HfO2 [Pca21], W on Hf's site, charge 0, spin 1, about C1 symmetry, nucleus: Hf with 7 O at 2.04 to 2.24 Å, 3.43 Å from the atom with the most spin
functional: r²SCAN on HSE06 geometries
remark: hardly checked against measurements for such a metal; the electron may be partly the host's own; the isotropic part lacks core polarization
isotropic ¹⁷⁷Hf hyperfine coupling a: 10.8 MHz
axial ¹⁷⁷Hf hyperfine coupling b (A∥ = a + 2b): 0.24 MHz

hafnon (HfSiO₄), phosphorus-on-silicon substitution adjacent to a nitrogen-on-oxygen substitution, charge +1, spin 1/2, about Cs symmetry, nucleus: Hf with 7 O at 2.11 to 2.42 Å and 1 N at 2.32 Å, 2.32 Å from the atom with the most spin
functional: r²SCAN on HSE06 geometries
remark: the isotropic part lacks core polarization
isotropic ¹⁷⁷Hf hyperfine coupling a: -15.1 MHz
axial ¹⁷⁷Hf hyperfine coupling b (A∥ = a + 2b): -0.61 MHz